Relaxed structures from a DFT study of an O dangling bond (backed by two Al) near the interface of amorphous Al2O3 on monolayer MoS2

They can include metastable forms and reference structures, such as a clean host or a free molecule. Learned potentials proposed many of the starting structures, and made any amorphous part.

A reaction's end (Al60H10Mo16O94S32), relaxed in r2SCAN+rVV10:
212
Lattice="12.6898 0 0 0 10.9897 0 0 0 19.6064" pbc="T T T"
S 3.665 1.638 1.522
S 6.833 1.637 1.518
S 10.008 1.636 1.525
S 2.069 4.375 1.548
S 5.246 4.378 1.522
S 8.42 4.381 1.518
S 11.604 4.379 1.518
S 0.496 7.127 1.499
S 3.674 7.119 1.512
S 6.835 7.127 1.524
S 9.999 7.134 1.512
S 2.094 9.871 1.525
S 5.255 9.875 1.521
S 8.419 9.876 1.516
S 11.565 9.876 1.533
S 0.465 1.647 1.601
Mo 2.084 0.719 3.083
Mo 5.25 0.719 3.078
Mo 8.417 0.719 3.074
Mo 11.579 0.709 3.099
Mo 0.486 3.485 3.119
Mo 3.665 3.464 3.09
Mo 6.835 3.466 3.081
Mo 10.011 3.475 3.078
Mo 2.082 6.218 3.072
Mo 5.25 6.205 3.082
Mo 8.422 6.21 3.075
Mo 11.596 6.22 3.059
Mo 3.678 8.945 3.074
Mo 0.479 8.955 3.06
Mo 6.842 8.962 3.08
Mo 10.001 8.961 3.083
S 3.668 1.626 4.636
S 6.834 1.634 4.64
S 9.998 1.643 4.635
S 5.252 4.376 4.646
S 8.423 4.381 4.64
S 11.583 4.419 4.628
S 0.49 7.131 4.624
S 3.666 7.122 4.639
S 6.838 7.128 4.638
S 10.012 7.128 4.629
S 2.071 9.849 4.593
S 5.251 9.876 4.636
S 8.426 9.882 4.636
S 11.595 9.862 4.643
S 0.488 1.63 4.657
S 2.086 4.403 4.654
H 1.925 10.641 6.584
H 8.326 6.956 6.77
H 9.016 2.062 7.094
H 6.903 9.456 7.194
H 3.193 2.337 7.308
O 11.35 3.529 7.333
O 2.222 2.647 7.354
O 2.255 10.918 7.452
H 7.5 9.583 7.627
O 11.637 6.598 7.688
O 8.515 6.877 7.716
O 10.519 9.16 7.653
O 12.32 0.655 7.827
O 4.696 2.053 7.777
O 9.423 1.665 7.87
O 0.733 8.912 7.853
O 6.63 4.567 8.012
O 3.841 4.805 8.103
Al 11.987 4.908 8.116
O 1.057 5.354 8.052
Al 1.316 1.325 8.226
Al 11.224 2.044 8.175
Al 10.215 7.561 8.187
Al 11.973 9.885 8.214
Al 0.759 7.16 8.293
O 2.713 7.588 8.31
Al 5.233 3.618 8.404
O 4.514 9.907 8.446
Al 2.187 4.073 8.466
Al 2.509 9.393 8.469
Al 7.111 6.083 8.614
O 5.605 7.15 8.587
Al 5.132 0.628 8.7
Al 3.945 6.432 8.766
O 6.803 1.094 9.132
O 0.472 2.773 9.209
Al 8.521 1.422 9.406
Al 5.522 8.747 9.372
O 2.344 1.119 9.662
O 10.852 1.945 9.94
O 11.556 4.854 9.852
O 10.092 7.247 9.898
O 0.231 7.329 10.001
O 11.998 9.915 10.001
O 9.342 0.053 10.163
O 5.237 3.406 10.2
O 2.607 3.778 10.156
O 2.146 9.666 10.237
O 7.588 6.21 10.317
O 6.877 9.364 10.269
O 4.841 0.563 10.512
O 3.688 6.177 10.525
Al 1.599 2.399 10.649
O 8.002 2.592 10.646
Al 11.764 3.299 10.674
Al 11.203 0.302 10.813
Al 11.519 6.428 10.752
Al 6.183 1.941 10.87
O 4.642 8.58 10.894
Al 0.565 8.87 10.904
Al 3.11 0.157 10.956
Al 3.977 4.468 11.113
Al 8.223 10.123 11.107
Al 8.924 7.169 11.32
O 0.143 0.925 11.393
Al 3.413 7.572 11.641
O 0.477 3.259 11.838
Al 6.824 5.634 11.791
Al 5.62 9.961 11.757
O 9.161 8.855 11.858
O 7.044 0.2 12.01
O 10.545 3.556 12.031
O 2.598 1.685 12.143
Al 8.827 3.147 12.07
O 10.228 6.251 12.102
O 1.753 7.952 12.141
O 5.304 4.987 12.294
O 12.56 5.724 12.251
O 12.044 8.444 12.317
O 3.896 10.36 12.43
O 10.621 10.859 12.503
O 5.852 2.303 12.636
O 2.86 4.402 12.642
O 7.695 4.339 12.691
O 7.729 6.821 12.745
Al 0.742 1.557 12.914
Al 10.548 9.142 13.037
Al 0.992 4.452 13.094
Al 10.935 4.964 13.095
Al 0.453 7.193 13.134
O 8.809 1.831 13.214
O 6.199 9.043 13.202
O 4.002 7.149 13.325
Al 7.07 1.27 13.63
Al 3.2 2.725 13.62
Al 10.309 1.079 13.716
Al 6.074 3.842 13.697
O 1.406 0.053 13.803
Al 3.143 10.841 13.885
Al 3.375 5.615 14.024
O 11.994 1.572 14.091
O 1.469 2.877 14.139
Al 8.1 5.756 14.112
O 1.547 5.899 14.151
Al 4.905 8.409 14.181
O 12.173 4.371 14.31
O 9.631 4.83 14.317
O 4.325 3.91 14.491
O 9.461 8.674 14.479
O 3.739 1.314 14.667
O 12.087 7.177 14.668
O 6.866 2.642 14.833
O 6.547 5.279 14.816
Al 7.484 9.163 14.769
O 6.944 10.927 14.816
O 3.65 9.509 14.945
O 11.708 9.775 14.912
Al 0.249 10.98 15.11
O 9.774 0.458 15.226
Al 12.589 2.858 15.39
O 6.023 8.262 15.515
Al 0.057 5.67 15.665
O 8.459 6.6 15.726
O 3.639 5.896 15.823
Al 10.125 7.156 15.767
Al 9.91 4.374 16.042
Al 12.537 8.403 15.993
Al 10.031 9.825 16.034
O 10.803 2.846 16.234
O 1.137 9.663 16.233
O 0.502 1.323 16.267
Al 4.423 4.361 16.258
Al 4.085 1.462 16.418
O 11.009 5.701 16.405
O 8.247 9.647 16.443
O 0.677 4.144 16.481
Al 2.878 9.55 16.526
Al 7.024 2.78 16.599
Al 7.095 5.539 16.604
O 0.967 7.033 16.622
Al 7.07 0.046 16.659
Al 9.853 1.425 16.692
O 3.357 3.039 16.824
O 8.339 4.16 16.789
O 10.897 8.376 16.779
O 5.739 1.343 16.898
O 5.909 4.116 17.062
Al 2.638 6.643 17.124
O 3.016 0.225 17.213
O 8.164 1.466 17.155
Al 5.573 8.103 17.208
O 3.638 8.167 17.342
O 10.583 0.027 17.488
Al 1.969 3.846 17.623
Al 1.363 0.803 17.687
O 6.327 6.676 17.695
O 5.949 9.815 17.703
H 11.346 10.894 18.082
O 2.619 5.314 18.217
H 5.434 10.256 18.387
O 1.525 2.381 18.559
O 0.368 10.854 18.736
H 0.526 9.932 18.945
H 1.036 2.38 19.403

A reaction's end (Al60H10Mo16O94S32), relaxed in r2SCAN+rVV10:
212
Lattice="12.6898 0 0 0 10.9897 0 0 0 19.6064" pbc="T T T"
S 3.712 1.642 1.543
S 6.883 1.642 1.549
S 5.295 4.379 1.548
S 11.645 4.381 1.548
S 0.539 7.128 1.522
S 3.721 7.12 1.533
S 10.042 7.135 1.54
S 2.138 9.874 1.542
S 5.304 9.878 1.543
S 8.464 9.885 1.547
S 10.049 1.643 1.552
S 0.51 1.653 1.622
S 2.116 4.377 1.569
S 8.466 4.38 1.55
S 6.88 7.128 1.55
S 11.608 9.88 1.559
Mo 2.13 0.722 3.101
Mo 5.297 0.723 3.101
Mo 8.466 0.727 3.111
Mo 11.62 0.718 3.121
Mo 0.533 3.489 3.143
Mo 3.709 3.467 3.113
Mo 6.88 3.467 3.114
Mo 10.057 3.475 3.112
Mo 2.127 6.22 3.093
Mo 5.295 6.207 3.107
Mo 8.466 6.211 3.103
Mo 11.641 6.222 3.087
Mo 3.723 8.949 3.093
Mo 0.526 8.957 3.082
Mo 6.886 8.965 3.106
Mo 10.045 8.963 3.108
S 0.538 7.135 4.646
S 2.119 9.853 4.612
S 0.533 1.634 4.677
S 3.711 1.628 4.657
S 6.877 1.636 4.673
S 10.048 1.647 4.673
S 2.132 4.408 4.676
S 5.293 4.378 4.673
S 8.468 4.383 4.674
S 11.633 4.42 4.659
S 3.71 7.126 4.66
S 6.881 7.129 4.664
S 10.055 7.13 4.654
S 5.294 9.88 4.659
S 8.47 9.886 4.664
S 11.643 9.87 4.661
H 1.909 10.681 6.589
H 8.333 6.857 6.744
H 7.148 9.416 7.199
H 3.171 2.357 7.298
O 2.201 2.667 7.337
O 11.323 3.492 7.363
O 2.196 10.935 7.478
O 11.59 6.608 7.663
O 8.485 6.899 7.702
O 10.479 9.199 7.695
H 7.323 9.909 7.735
H 9.77 9.867 7.725
O 12.298 0.687 7.816
O 9.367 1.352 7.769
O 4.657 2.067 7.78
O 0.692 8.891 7.807
Al 10.96 1.953 8.047
O 6.578 4.606 7.986
O 1.024 5.367 8.035
O 3.799 4.814 8.101
Al 11.962 4.888 8.1
Al 1.274 1.388 8.239
Al 10.169 7.468 8.208
Al 12.072 9.956 8.243
Al 0.772 7.156 8.295
O 2.685 7.597 8.319
Al 5.201 3.634 8.395
O 4.462 9.906 8.445
Al 2.135 4.065 8.494
Al 2.524 9.412 8.469
Al 7.063 6.099 8.616
O 5.576 7.174 8.579
Al 5.068 0.639 8.704
Al 3.922 6.434 8.765
O 6.744 1.034 9.128
O 0.562 2.869 9.233
Al 8.489 1.348 9.259
Al 5.495 8.762 9.377
O 2.334 1.132 9.662
O 11.542 4.877 9.834
O 10.906 1.931 9.883
O 10.08 7.281 9.908
O 0.212 7.342 9.987
O 11.971 9.908 9.99
O 9.327 0.027 10.161
O 5.262 3.415 10.192
O 2.656 3.801 10.17
O 2.109 9.674 10.224
O 7.583 6.223 10.303
O 6.867 9.35 10.262
O 4.807 0.549 10.521
O 3.697 6.188 10.529
O 8.012 2.534 10.566
Al 11.793 3.289 10.6
Al 1.649 2.437 10.664
Al 11.18 0.325 10.795
Al 6.202 1.924 10.84
Al 11.521 6.428 10.763
O 4.614 8.596 10.892
Al 0.553 8.872 10.914
Al 3.078 0.159 10.964
Al 4.007 4.478 11.12
Al 8.204 10.123 11.116
Al 8.91 7.173 11.339
O 0.138 0.89 11.394
Al 3.406 7.572 11.649
O 0.476 3.247 11.831
Al 6.835 5.611 11.774
Al 5.591 9.973 11.758
O 9.144 8.854 11.874
O 7.021 0.193 12.005
Al 8.831 3.107 11.987
O 10.55 3.534 11.98
O 2.597 1.689 12.146
O 10.22 6.235 12.088
O 1.74 7.951 12.134
O 12.559 5.719 12.236
O 5.313 4.992 12.3
O 12.027 8.431 12.304
O 3.864 10.35 12.436
O 10.615 10.859 12.494
O 5.859 2.301 12.614
O 7.712 4.311 12.64
O 2.862 4.404 12.646
O 7.723 6.803 12.739
Al 0.728 1.553 12.9
Al 10.545 9.151 13.041
Al 0.986 4.444 13.087
Al 10.922 4.925 13.066
Al 0.444 7.184 13.131
O 8.804 1.823 13.177
O 6.181 9.04 13.192
O 3.989 7.147 13.329
Al 7.07 1.267 13.614
Al 3.194 2.723 13.624
Al 10.3 1.083 13.7
Al 6.082 3.828 13.682
O 1.397 0.054 13.803
Al 3.129 10.837 13.896
Al 3.367 5.61 14.025
O 11.986 1.569 14.086
O 1.463 2.874 14.136
Al 8.109 5.736 14.098
O 1.536 5.896 14.145
Al 4.895 8.409 14.18
O 12.166 4.364 14.293
O 9.629 4.805 14.3
O 4.33 3.901 14.487
O 9.455 8.67 14.477
O 3.732 1.311 14.668
O 12.081 7.178 14.661
O 6.871 2.632 14.82
O 6.559 5.26 14.797
Al 7.477 9.16 14.762
O 6.941 10.923 14.804
O 11.701 9.771 14.895
O 3.642 9.505 14.952
Al 0.236 10.983 15.104
O 9.766 0.458 15.212
Al 12.585 2.856 15.381
O 6.019 8.256 15.508
Al 0.052 5.667 15.652
O 8.463 6.586 15.71
O 3.632 5.885 15.822
Al 10.125 7.155 15.755
Al 9.908 4.37 16.029
Al 12.532 8.401 15.987
Al 10.023 9.823 16.024
O 10.801 2.843 16.227
O 1.126 9.664 16.232
O 0.494 1.321 16.264
Al 4.421 4.351 16.251
Al 4.079 1.458 16.42
O 11.006 5.697 16.39
O 8.241 9.644 16.436
O 0.673 4.143 16.47
Al 2.867 9.546 16.531
Al 7.064 0.043 16.648
Al 7.024 2.775 16.587
Al 7.097 5.531 16.589
O 0.962 7.031 16.612
Al 9.849 1.423 16.68
O 3.351 3.036 16.823
O 8.338 4.152 16.78
O 10.893 8.375 16.77
O 5.735 1.339 16.889
O 5.909 4.111 17.049
O 8.161 1.461 17.146
Al 2.63 6.637 17.122
O 3.008 0.221 17.214
Al 5.569 8.096 17.201
O 3.632 8.16 17.34
O 10.583 0.025 17.47
Al 1.96 3.844 17.618
Al 1.352 0.802 17.686
O 6.328 6.668 17.679
O 5.943 9.809 17.695
H 11.335 10.888 18.076
O 2.602 5.312 18.218
H 5.434 10.249 18.385
O 1.515 2.382 18.555
O 0.366 10.854 18.744
H 0.525 9.933 18.955
H 1.049 2.376 19.413

A reaction's end (Al60H10Mo16O94S32), relaxed in r2SCAN+rVV10:
212
Lattice="12.6898 0 0 0 10.9897 0 0 0 19.6064" pbc="T T T"
S 6.579 1.629 1.427
S 9.757 1.631 1.448
S 4.987 4.377 1.446
S 8.166 4.378 1.431
S 11.352 4.379 1.45
S 0.244 7.127 1.443
S 6.573 7.124 1.445
S 9.755 7.135 1.438
S 4.993 9.856 1.445
S 8.168 9.868 1.44
S 3.407 1.632 1.451
S 0.215 1.651 1.526
S 1.809 4.379 1.489
S 3.413 7.117 1.455
S 1.847 9.86 1.482
S 11.324 9.876 1.462
Mo 1.829 0.719 3.019
Mo 4.992 0.706 2.988
Mo 8.162 0.712 2.992
Mo 11.328 0.71 3.027
Mo 3.411 3.46 3.019
Mo 6.58 3.46 2.995
Mo 9.753 3.473 2.999
Mo 1.826 6.215 3.017
Mo 4.998 6.201 3.012
Mo 8.166 6.212 2.987
Mo 11.342 6.216 2.996
Mo 3.426 8.939 3.021
Mo 0.225 8.953 3.006
Mo 6.587 8.955 3.004
Mo 9.75 8.962 3.011
Mo 0.228 3.482 3.056
S 6.565 1.615 4.531
S 8.165 4.391 4.545
S 1.817 9.856 4.543
S 0.234 1.631 4.594
S 3.426 1.62 4.56
S 9.737 1.641 4.559
S 1.832 4.393 4.591
S 5.005 4.367 4.572
S 11.317 4.409 4.565
S 0.232 7.128 4.566
S 3.418 7.113 4.582
S 6.59 7.122 4.563
S 9.751 7.126 4.553
S 5.006 9.875 4.566
S 8.164 9.878 4.566
S 11.335 9.868 4.577
H 2.014 10.594 6.569
H 7.547 2.397 6.69
H 8.428 6.947 6.787
H 7.622 3.075 7.002
H 9.26 1.987 7.138
H 3.306 2.353 7.284
O 2.332 2.643 7.333
O 11.438 3.543 7.351
O 2.387 10.886 7.417
O 11.702 6.618 7.712
O 8.579 6.911 7.743
O 10.612 9.178 7.673
O 12.463 0.645 7.843
O 4.803 2.05 7.789
O 9.641 1.617 7.941
O 0.824 8.913 7.87
O 6.673 4.607 8.064
O 3.895 4.793 8.133
Al 12.052 4.93 8.127
O 1.125 5.361 8.071
Al 1.462 1.298 8.192
Al 10.288 7.59 8.217
Al 12.069 9.893 8.231
Al 11.435 2.076 8.252
Al 0.84 7.164 8.315
O 2.796 7.583 8.326
Al 5.289 3.624 8.433
Al 2.229 4.048 8.483
Al 2.602 9.384 8.476
O 4.625 9.905 8.46
Al 7.18 6.118 8.649
O 5.672 7.16 8.613
Al 5.239 0.624 8.71
Al 4.017 6.422 8.786
O 6.914 1.071 9.146
O 0.576 2.761 9.151
Al 8.633 1.41 9.413
Al 5.602 8.747 9.406
O 2.45 1.109 9.653
O 11.627 4.877 9.872
O 10.16 7.271 9.927
O 11.003 1.959 10.016
O 0.313 7.336 10.022
O 12.09 9.915 10.019
O 9.452 0.069 10.213
O 5.303 3.389 10.223
O 2.659 3.757 10.177
O 2.246 9.661 10.246
O 6.975 9.355 10.279
O 7.661 6.228 10.351
O 4.938 0.555 10.525
O 3.759 6.169 10.544
Al 1.64 2.359 10.644
O 8.093 2.592 10.649
Al 11.793 3.363 10.75
Al 11.317 0.303 10.844
Al 11.591 6.459 10.778
Al 6.273 1.933 10.883
O 4.734 8.574 10.929
Al 0.658 8.877 10.921
Al 3.201 0.16 10.966
Al 4.035 4.452 11.126
Al 8.314 10.13 11.123
O 0.297 0.892 11.397
Al 8.992 7.191 11.356
Al 3.495 7.566 11.66
O 0.533 3.247 11.845
Al 6.889 5.643 11.818
Al 5.705 9.964 11.783
O 9.241 8.871 11.904
O 7.128 0.196 12.029
Al 8.884 3.152 12.09
O 10.59 3.598 12.076
O 10.304 6.282 12.134
O 2.682 1.686 12.157
O 1.837 7.955 12.16
O 5.37 4.98 12.309
O 12.631 5.722 12.267
O 12.127 8.439 12.332
O 3.981 10.366 12.447
O 10.736 10.861 12.529
O 5.941 2.3 12.65
O 7.761 4.346 12.714
O 2.927 4.398 12.658
O 7.793 6.829 12.777
Al 0.832 1.548 12.931
Al 1.06 4.447 13.105
Al 10.998 5 13.137
Al 10.643 9.145 13.08
O 8.885 1.831 13.228
Al 0.537 7.19 13.15
O 6.274 9.043 13.228
O 4.078 7.143 13.346
Al 3.27 2.723 13.632
Al 10.383 1.079 13.731
Al 7.146 1.268 13.651
Al 6.144 3.839 13.716
O 1.483 0.048 13.822
Al 3.22 10.841 13.899
Al 3.447 5.609 14.04
O 12.067 1.577 14.092
O 1.537 2.876 14.149
Al 8.157 5.768 14.146
O 1.62 5.895 14.162
Al 4.975 8.407 14.201
O 12.238 4.374 14.327
O 9.693 4.858 14.352
O 4.393 3.903 14.511
O 9.531 8.661 14.512
O 3.806 1.314 14.686
O 12.164 7.17 14.68
O 6.607 5.277 14.84
Al 7.549 9.161 14.789
O 7.011 10.927 14.836
O 6.939 2.642 14.852
O 11.772 9.764 14.909
O 3.72 9.508 14.962
Al 0.315 10.968 15.116
O 9.841 0.453 15.236
Al 12.651 2.856 15.398
O 6.089 8.26 15.538
Al 0.12 5.667 15.685
O 3.703 5.889 15.841
O 8.507 6.604 15.768
Al 10.172 7.159 15.801
Al 12.602 8.393 16.005
Al 9.971 4.377 16.07
Al 10.09 9.824 16.057
O 10.861 2.845 16.243
O 1.199 9.653 16.235
O 0.557 1.315 16.269
Al 4.479 4.352 16.282
Al 4.143 1.455 16.439
O 11.071 5.705 16.43
O 0.737 4.138 16.496
Al 2.938 9.544 16.538
O 8.309 9.645 16.464
Al 7.085 2.776 16.619
Al 7.15 5.534 16.631
O 1.031 7.025 16.642
Al 7.129 0.042 16.68
Al 9.912 1.422 16.703
O 3.412 3.028 16.849
O 8.399 4.158 16.815
O 10.967 8.379 16.798
O 5.797 1.338 16.915
O 5.967 4.109 17.084
Al 2.702 6.635 17.142
O 3.066 0.219 17.231
O 8.224 1.463 17.17
Al 5.631 8.1 17.229
O 3.698 8.162 17.356
O 10.631 0.023 17.503
Al 2.023 3.837 17.643
Al 1.408 0.794 17.693
O 6.374 6.668 17.719
O 6.009 9.811 17.725
H 11.413 10.89 18.077
O 2.687 5.302 18.23
H 5.491 10.249 18.41
O 1.551 2.372 18.569
O 0.367 10.844 18.698
H 0.544 9.939 18.958
H 0.981 2.388 19.361

A reaction's end (Al60H10Mo16O94S32), relaxed in r2SCAN+rVV10:
212
Lattice="12.6898 0 0 0 10.9897 0 0 0 19.6064" pbc="T T T"
S 6.575 1.63 1.427
S 9.754 1.632 1.447
S 4.984 4.378 1.446
S 8.162 4.379 1.43
S 11.349 4.38 1.449
S 0.241 7.128 1.442
S 6.57 7.125 1.445
S 9.751 7.136 1.438
S 4.99 9.857 1.444
S 8.165 9.869 1.439
S 3.404 1.634 1.451
S 0.212 1.652 1.525
S 1.806 4.38 1.489
S 3.41 7.118 1.455
S 1.844 9.861 1.482
S 11.321 9.877 1.461
Mo 1.826 0.721 3.018
Mo 4.989 0.707 2.987
Mo 8.159 0.713 2.991
Mo 11.325 0.711 3.026
Mo 3.408 3.461 3.019
Mo 6.576 3.461 2.995
Mo 9.75 3.474 2.998
Mo 1.823 6.216 3.016
Mo 4.994 6.202 3.012
Mo 8.163 6.213 2.987
Mo 11.338 6.217 2.995
Mo 3.423 8.94 3.021
Mo 0.221 8.954 3.006
Mo 6.583 8.956 3.004
Mo 9.747 8.963 3.01
Mo 0.225 3.483 3.055
S 6.562 1.616 4.531
S 8.163 4.392 4.545
S 1.813 9.857 4.542
S 0.23 1.632 4.593
S 3.423 1.621 4.559
S 9.733 1.642 4.558
S 1.829 4.394 4.591
S 5.002 4.368 4.572
S 11.314 4.41 4.564
S 0.229 7.129 4.566
S 3.415 7.114 4.581
S 6.587 7.123 4.563
S 9.748 7.127 4.553
S 5.003 9.876 4.566
S 8.161 9.879 4.565
S 11.332 9.869 4.576
H 2.018 10.592 6.568
H 7.549 2.397 6.691
H 8.428 6.95 6.788
H 7.621 3.077 6.998
H 9.266 1.988 7.138
H 3.31 2.353 7.283
O 2.336 2.642 7.332
O 11.441 3.542 7.351
O 2.39 10.884 7.416
O 11.705 6.617 7.713
O 8.582 6.91 7.743
O 10.615 9.177 7.672
O 12.466 0.644 7.842
O 4.806 2.049 7.789
O 9.645 1.618 7.941
O 0.827 8.912 7.87
O 6.675 4.606 8.064
O 3.897 4.792 8.132
Al 12.055 4.93 8.127
O 1.127 5.36 8.071
Al 1.465 1.297 8.191
Al 10.29 7.589 8.217
Al 12.072 9.893 8.231
Al 11.44 2.075 8.253
Al 0.842 7.163 8.315
O 2.798 7.581 8.326
Al 5.292 3.622 8.433
Al 2.231 4.046 8.483
Al 2.605 9.383 8.476
O 4.628 9.903 8.46
Al 7.183 6.117 8.649
O 5.675 7.158 8.612
Al 5.241 0.622 8.71
Al 4.019 6.42 8.785
O 6.916 1.07 9.146
O 0.58 2.76 9.149
Al 8.635 1.409 9.411
Al 5.605 8.745 9.406
O 2.453 1.108 9.652
O 11.629 4.877 9.872
O 10.163 7.271 9.928
O 11.008 1.959 10.016
O 0.315 7.335 10.022
O 12.093 9.914 10.019
O 9.454 0.069 10.212
O 5.305 3.388 10.223
O 2.661 3.756 10.177
O 2.249 9.659 10.246
O 6.978 9.354 10.278
O 7.664 6.228 10.351
O 4.94 0.553 10.525
O 3.762 6.168 10.544
Al 1.643 2.358 10.643
O 8.096 2.592 10.648
Al 11.32 0.303 10.844
Al 11.795 3.363 10.751
Al 11.594 6.459 10.778
Al 6.276 1.932 10.883
O 4.736 8.573 10.929
Al 0.661 8.876 10.921
Al 3.204 0.159 10.966
Al 4.038 4.45 11.125
Al 8.316 10.129 11.122
O 0.301 0.891 11.396
Al 8.995 7.191 11.356
Al 3.498 7.564 11.66
O 0.536 3.246 11.844
Al 6.891 5.642 11.818
Al 5.708 9.963 11.782
O 9.243 8.871 11.904
O 7.13 0.196 12.028
Al 8.886 3.152 12.089
O 10.592 3.598 12.077
O 10.306 6.282 12.134
O 2.685 1.685 12.156
O 1.84 7.954 12.159
O 5.372 4.979 12.309
O 12.633 5.721 12.267
O 12.13 8.438 12.331
O 3.983 10.365 12.447
O 10.739 10.861 12.528
O 5.943 2.299 12.65
O 7.764 4.346 12.714
O 2.93 4.397 12.658
O 7.795 6.829 12.777
Al 0.835 1.547 12.931
Al 1.062 4.446 13.105
Al 11 5 13.137
Al 0.54 7.189 13.15
Al 10.647 9.145 13.08
O 8.887 1.83 13.227
O 6.277 9.042 13.228
O 4.081 7.142 13.346
Al 3.273 2.722 13.632
Al 10.385 1.079 13.729
Al 7.149 1.267 13.65
Al 6.146 3.838 13.715
O 1.486 0.047 13.822
Al 3.222 10.84 13.898
Al 3.45 5.608 14.04
O 12.069 1.576 14.091
O 1.539 2.875 14.149
Al 8.159 5.768 14.146
O 1.622 5.894 14.162
Al 4.978 8.406 14.2
O 12.241 4.373 14.327
O 9.696 4.858 14.352
O 4.395 3.902 14.51
O 9.533 8.66 14.512
O 3.808 1.313 14.686
O 12.167 7.169 14.68
O 6.609 5.276 14.84
Al 7.551 9.16 14.788
O 7.014 10.926 14.836
O 6.941 2.641 14.852
O 11.774 9.763 14.907
O 3.722 9.508 14.962
Al 0.317 10.967 15.115
O 9.843 0.452 15.234
Al 12.653 2.855 15.398
O 6.091 8.259 15.538
Al 0.122 5.666 15.684
O 3.705 5.887 15.841
O 8.509 6.603 15.768
Al 10.174 7.159 15.801
Al 12.604 8.392 16.005
Al 9.973 4.376 16.07
Al 10.092 9.823 16.056
O 10.863 2.844 16.242
O 1.201 9.652 16.234
O 0.559 1.314 16.268
Al 4.481 4.35 16.281
Al 4.145 1.454 16.439
O 11.073 5.705 16.43
O 0.739 4.137 16.496
Al 2.94 9.543 16.538
O 8.311 9.645 16.464
Al 7.087 2.775 16.619
Al 7.152 5.533 16.631
O 1.033 7.024 16.642
Al 7.131 0.041 16.679
Al 9.914 1.421 16.701
O 3.414 3.027 16.849
O 8.401 4.157 16.815
O 10.97 8.378 16.797
O 5.8 1.337 16.915
O 5.969 4.107 17.083
Al 2.704 6.634 17.142
O 3.068 0.217 17.231
O 8.226 1.462 17.17
Al 5.633 8.099 17.228
O 3.7 8.161 17.356
O 10.634 0.023 17.501
Al 2.025 3.836 17.643
Al 1.409 0.793 17.693
O 6.376 6.667 17.719
O 6.011 9.81 17.724
H 11.415 10.889 18.076
O 2.689 5.301 18.23
H 5.493 10.248 18.41
O 1.552 2.371 18.569
O 0.369 10.843 18.698
H 0.544 9.937 18.953
H 0.981 2.387 19.359
